First-principles data

formula & space group & case & theory & remark & result \\
\hline
clean silicon (100) surface with p(2×2) dimer buckling & - & band of the wag of CH2 bonded to C and N (mixed with the umbrella of CH3 bonded to C; 3 modes per cell) at the reacting site after the step Hf(NEtMe)4 → Hf(NEtMe)3* + NEtMe*, 1.2 nm² cell & rev-vdW-DF2 & the product may have lower forms & harmonic wavenumber (intensity-weighted mean) 1339 cm-1 \\
α-cristobalite SiO$_{2}$(101) with a single-silanol density of 4.9 nm⁻² & - & band of the bend of OH bonded to Si (the lower in wavenumber of 2 such; 2 modes per cell) at the reacting site after the step O-HfCl3* + N2H4 → O-HfCl2(NHNH2)* + HCl (earlier: HfCl4 binds at O-H and loses Cl as HCl), 1.6 nm² cell & r2SCAN+rVV10 & such values missed their lab check in r2SCAN+rVV10; the product may have lower forms; less sure, as it couples to atoms that were held & harmonic wavenumber (intensity-weighted mean) 833 cm-1; harmonic wavenumber with D in place of H 615 cm-1 \\
beta-Si3N4 & P63/m & Ti on Si's site next to interstitial H, charge +1, C1 symmetry, local vibrational mode: the 4th highest of 4, mostly of atoms other than the defect's H, in a phonon gap & r²SCAN & its lab check passed, but had no case like this & harmonic wavenumber 817 cm-1 \\
ferroelectric orthorhombic hafnium(IV) oxide & - & Al$_\text{Hf}$–Si$_\text{Hf}$ complex, charge -3, C1 symmetry, local vibrational mode: the 2nd highest of 2 & PBEsol at r2SCAN's lattice & its lab check passed, but had no case like this; may lie within the host's longitudinal optical band & harmonic wavenumber 769 cm-1 \\